DFT results

Task: estimate the PBE result for Nb$_{2}$CSi (R$\bar{3}$m, no. 166).
Answer: formation energy -0.45 eV/atom

Q: What does PBE give for CaTaB$_{4}$C$_{4}$ (P4/m, no. 83) (remark: doubtful: it includes the strain energy of another functional's geometry)?
A: The formation energy is -0.12 eV/atom.

Task: estimate the r2SCAN result for Pb2SSe (P4/nmm) (started as P4/nmm) (remark: doubtful: it includes the strain energy of another functional's geometry).
Answer: formation energy -0.67 eV/atom

Q: What does MACE-MPA-0 (machine-learned potential) give for GeZrO4 (P4/nbm)?
A: The formation energy is -2.64 eV/atom.

Q: What does MACE-MPA-0 (machine-learned potential) give for Sc$_{2}$Sn$_{2}$O$_{7}$ (Fd$\bar{3}$m, no. 227)?
A: The formation energy is -2.55 eV/atom.

Q: What does SevenNet-0 (machine-learned potential) give for Pt4Ge3Si3 (Pm)?
A: The formation energy is -0.48 eV/atom.

Task: estimate the LDA result for ordered In$_{0.25}$Al$_{0.75}$Sb (R3m, no. 160).
Answer: formation energy -0.12 eV/atom

Q: What does PBE give for GaInAsSb (P3m1)?
A: The formation energy is -0.19 eV/atom.